Calculated properties

interstitial H near the interface of HfO2 on GaAs(110), 0.2 Å into the GaAs from interface 2, the lower (110) face of GaAs against HfO2, bonded to 1 O at charge +1, bonded to 2 Hf at charge -1 by hybrid DFT (HSE06) (remark: one site in one model; shallow levels aren't counted; its depth differs with its charge) -> equilibrium charge state with EF = E_VBM of GaAs 1 e, q(EF = E_CBM), GaAs -1 e